{"formula": "AlCu", "sg": "P6/mmm", "case": "+2.4% uniaxial strain along [1-100]", "xc": "HSE06", "theoretical band gap [eV]": 0.00, "experiment": "unstrained AlCu (body-centered orthorhombic): band gap 0 eV (metallic, no gap)"}